{"formula": "CeRh2O5", "sg": "Pnma", "xc": "r2SCAN", "per-atom electron population of the occupied Ce(5d) states": 1.3, "occupied Ce 5d band center relative to the valence band maximum [eV]": -4.76, "per-atom electron population of the occupied Ce(4f) states": 0.9, "occupied Ce 4f band center relative to the valence band maximum [eV]": -2.04, "per-atom electron population of the occupied Rh(4d) states": 7.2, "occupied Rh 4d band center relative to the valence band maximum [eV]": -2.68}
{"formula": "AlCCo2La", "sg": "No. 63", "xc": "r2SCAN", "per-atom electron population of the occupied La(5d) states": 2.3, "DOS-weighted average of E − EF over occupied La 5d states [eV]": -2.86, "per-atom electron population of the occupied La(4f) states": 0.2, "DOS-weighted average of E − EF over occupied La 4f states [eV]": -2.01, "per-atom electron population of the occupied Co(3d) states": 7.8, "DOS-weighted average of E − EF over occupied Co 3d states [eV]": -2.04}
{"formula": "C15H13FN2O3", "sg": "No. 2", "xc": "r²SCAN+rVV10", "per-atom electron population of the occupied C(2p) states": 2.7, "occupied C 2p band center relative to the valence band maximum [eV]": -5.01, "per-atom electron population of the occupied H(1s) states": 0.6, "occupied H 1s band center relative to the valence band maximum [eV]": -6.14, "per-atom electron population of the occupied O(2p) states": 4.7, "occupied O 2p band center relative to the valence band maximum [eV]": -3.80}
{"formula": "AgCIrLa2", "sg": "No. 123", "xc": "r2SCAN", "per-atom electron population of the occupied Ag(4d) states": 9.8, "DOS-weighted average of E − EF over occupied Ag 4d states [eV]": -5.13, "per-atom electron population of the occupied C(2p) states": 3.2, "DOS-weighted average of E − EF over occupied C 2p states [eV]": -3.70}
{"formula": "Cu2Ga", "sg": "No. 62", "xc": "r2SCAN", "per-atom electron population of the occupied Cu(3d) states": 9.7, "DOS-weighted average of E − EF over occupied Cu 3d states [eV]": -3.60, "per-atom electron population of the occupied Ga(4s) states": 1.2, "DOS-weighted average of E − EF over occupied Ga 4s states [eV]": -7.30, "per-atom electron population of the occupied Ga(4p) states": 2.7, "DOS-weighted average of E − EF over occupied Ga 4p states [eV]": -4.29}
{"formula": "Ba8Bi4Zr3O24", "sg": "I4/mmm", "xc": "r2SCAN", "per-atom electron population of the occupied Ba(5p) states": 5.9, "occupied Ba 5p band center relative to the valence band maximum [eV]": -10.50, "per-atom electron population of the occupied Bi(6s) states": 0.9, "occupied Bi 6s band center relative to the valence band maximum [eV]": -8.34, "per-atom electron population of the occupied Bi(6p) states": 1.1, "occupied Bi 6p band center relative to the valence band maximum [eV]": -3.80}
{"formula": "CrO6SeSr", "sg": "No. 5", "xc": "r2SCAN", "per-atom electron population of the occupied Cr(3d) states": 3.9, "occupied Cr 3d band center relative to the valence band maximum [eV]": -2.88, "per-atom electron population of the occupied Se(4p) states": 1.4, "occupied Se 4p band center relative to the valence band maximum [eV]": -7.04, "per-atom electron population of the occupied O(2p) states": 4.9, "occupied O 2p band center relative to the valence band maximum [eV]": -3.34}
{"formula": "GeLuPt", "sg": "No. 62", "xc": "r2SCAN", "per-atom electron population of the occupied Lu(5d) states": 2.1, "DOS-weighted average of E − EF over occupied Lu 5d states [eV]": -3.28, "per-atom electron population of the occupied Lu(4f) states": 14, "DOS-weighted average of E − EF over occupied Lu 4f states [eV]": -5.09, "per-atom electron population of the occupied Pt(5d) states": 8.9, "DOS-weighted average of E − EF over occupied Pt 5d states [eV]": -3.98}
{"formula": "ErFe2Si2", "sg": "No. 139", "xc": "r2SCAN", "per-atom electron population of the occupied Er(5d) states": 2.4, "DOS-weighted average of E − EF over occupied Er 5d states [eV]": -3.01, "per-atom electron population of the occupied Fe(3d) states": 6.8, "DOS-weighted average of E − EF over occupied Fe 3d states [eV]": -2.80, "per-atom electron population of the occupied Si(3p) states": 3.2, "DOS-weighted average of E − EF over occupied Si 3p states [eV]": -3.58}
{"formula": "Ga3Pt12Zn", "sg": "No. 123", "xc": "r2SCAN", "per-atom electron population of the occupied Ga(4p) states": 2.1, "DOS-weighted average of E − EF over occupied Ga 4p states [eV]": -4.97}
{"formula": "Ge3Ta3V2", "sg": "No. 193", "xc": "r2SCAN", "per-atom electron population of the occupied Ta(5d) states": 4.1, "DOS-weighted average of E − EF over occupied Ta 5d states [eV]": -2.49, "per-atom electron population of the occupied V(3d) states": 4.0, "DOS-weighted average of E − EF over occupied V 3d states [eV]": -2.01, "per-atom electron population of the occupied Ge(4s) states": 1.3, "DOS-weighted average of E − EF over occupied Ge 4s states [eV]": -9.89}
{"formula": "Br6CaMnSn", "sg": "No. 163", "xc": "r²SCAN+U+rVV10", "per-atom electron population of the occupied Mn(3d) states": 5.2, "occupied Mn 3d band center relative to the valence band maximum [eV]": -3.58, "per-atom electron population of the occupied Sn(5s) states": 2.0, "occupied Sn 5s band center relative to the valence band maximum [eV]": -4.96, "per-atom electron population of the occupied Sn(5p) states": 1.4, "per-atom electron population of the occupied Br(4p) states": 5.6}
{"formula": "Cu2Y5Zn", "sg": "No. 140", "xc": "r2SCAN", "per-atom electron population of the occupied Y(4d) states": 2.2, "DOS-weighted average of E − EF over occupied Y 4d states [eV]": -1.42, "per-atom electron population of the occupied Cu(3d) states": 9.7, "DOS-weighted average of E − EF over occupied Cu 3d states [eV]": -3.38, "per-atom electron population of the occupied Zn(3d) states": 9.9, "DOS-weighted average of E − EF over occupied Zn 3d states [eV]": -6.98}
{"formula": "CuInTi2", "sg": "No. 139", "xc": "r2SCAN", "per-atom electron population of the occupied Ti(3d) states": 2.9, "DOS-weighted average of E − EF over occupied Ti 3d states [eV]": -1.37, "per-atom electron population of the occupied Cu(3d) states": 9.7, "DOS-weighted average of E − EF over occupied Cu 3d states [eV]": -3.50, "per-atom electron population of the occupied In(5s) states": 1.2, "DOS-weighted average of E − EF over occupied In 5s states [eV]": -6.56}
{"formula": "CdCl5InPb", "sg": "No. 15", "xc": "r²SCAN+rVV10", "per-atom electron population of the occupied Pb(6s) states": 2.0, "occupied Pb 6s band center relative to the valence band maximum [eV]": -6.27, "per-atom electron population of the occupied Pb(6p) states": 1.2, "per-atom electron population of the occupied Cd(4d) states": 10, "occupied Cd 4d band center relative to the valence band maximum [eV]": -7.65, "per-atom electron population of the occupied In(5s) states": 2.0}
{"formula": "F6OZn4", "sg": "No. 137", "xc": "r2SCAN", "per-atom electron population of the occupied Zn(3d) states": 9.9, "occupied Zn 3d band center relative to the valence band maximum [eV]": -3.54, "per-atom electron population of the occupied O(2p) states": 5.4, "occupied O 2p band center relative to the valence band maximum [eV]": -2.27, "per-atom electron population of the occupied F(2p) states": 5.8, "occupied F 2p band center relative to the valence band maximum [eV]": -3.12}
{"formula": "GaZnZr", "sg": "No. 187", "xc": "r2SCAN", "per-atom electron population of the occupied Ga(4p) states": 2.8, "DOS-weighted average of E − EF over occupied Ga 4p states [eV]": -3.07}
{"formula": "Bi2Sr2Zn", "sg": "No. 36", "xc": "r²SCAN+rVV10", "per-atom electron population of the occupied Zn(3d) states": 10, "occupied Zn 3d band center relative to the valence band maximum [eV]": -7.36, "per-atom electron population of the occupied Bi(6s) states": 1.8, "occupied Bi 6s band center relative to the valence band maximum [eV]": -10.59, "per-atom electron population of the occupied Bi(6p) states": 4.8, "occupied Bi 6p band center relative to the valence band maximum [eV]": -1.82}
{"formula": "CuIn5Sc6", "sg": "No. 65", "xc": "r2SCAN", "per-atom electron population of the occupied Sc(3d) states": 1.9, "DOS-weighted average of E − EF over occupied Sc 3d states [eV]": -1.42, "per-atom electron population of the occupied Cu(3d) states": 9.7, "DOS-weighted average of E − EF over occupied Cu 3d states [eV]": -2.80, "per-atom electron population of the occupied In(5s) states": 1.2, "DOS-weighted average of E − EF over occupied In 5s states [eV]": -5.91}
{"formula": "C10H10Br2CdN2", "sg": "No. 58", "xc": "r²SCAN+rVV10", "per-atom electron population of the occupied C(2p) states": 2.9, "occupied C 2p band center relative to the valence band maximum [eV]": -5.10, "per-atom electron population of the occupied Br(4p) states": 5.7, "occupied Br 4p band center relative to the valence band maximum [eV]": -1.06}
{"formula": "KS2SeSiTl", "sg": "No. 12", "xc": "r²SCAN+rVV10", "per-atom electron population of the occupied K(3p) states": 6.0, "occupied K 3p band center relative to the valence band maximum [eV]": -13.51, "per-atom electron population of the occupied Tl(6s) states": 1.9, "occupied Tl 6s band center relative to the valence band maximum [eV]": -4.04, "per-atom electron population of the occupied Tl(6p) states": 1.0, "per-atom electron population of the occupied Si(3p) states": 2.2}
{"formula": "AuGaZr2", "sg": "No. 123", "xc": "r2SCAN", "per-atom electron population of the occupied Zr(4d) states": 3.1, "DOS-weighted average of E − EF over occupied Zr 4d states [eV]": -1.92, "per-atom electron population of the occupied Au(5d) states": 9.5, "DOS-weighted average of E − EF over occupied Au 5d states [eV]": -5.22, "per-atom electron population of the occupied Ga(4s) states": 1.2, "DOS-weighted average of E − EF over occupied Ga 4s states [eV]": -6.69}
{"formula": "CaSc2Te4", "sg": "P2/m", "xc": "r²SCAN+rVV10", "per-atom electron population of the occupied Sc(3d) states": 1.7, "per-atom electron population of the occupied Te(5s) states": 1.8, "occupied Te 5s band center relative to the valence band maximum [eV]": -10.87, "per-atom electron population of the occupied Te(5p) states": 4.8, "occupied Te 5p band center relative to the valence band maximum [eV]": -2.46}
{"formula": "Ba4WN4Cl2", "sg": "P21/m", "xc": "r²SCAN+rVV10", "per-atom electron population of the occupied Cl(3p) states": 5.7, "occupied Cl 3p band center relative to the valence band maximum [eV]": -4.08}